Calculated properties

DFT-r2SCAN predicts that an O atom (bonded to 1 In and 2 Zn; 3.63 Å from the defect) at an O vacancy holding two H (charge +2; as one H on metal and a hydroxyl; the missing O was bonded to 1 In, 1 Ga and 1 Zn; nearest metals Ga at 1.8 Å, In at 2.1 Å, Zn at 2.6 Å, Ga at 3.1 Å and Zn at 3.8 Å) in amorphous InGaZnO4 of low density (4.75 g/cm³) (remark: not checked against measurements; a learned potential made the glass; without the cell's charged background, about 0.2 eV higher per unit of positive charge; with the core hole its sign may differ) has an initial-state O 1s binding energy relative to the average for oxygen in the defect-free film of -0.29 eV and a defect-induced initial-state shift in the O 1s binding energy of the same atom of 0.34 eV.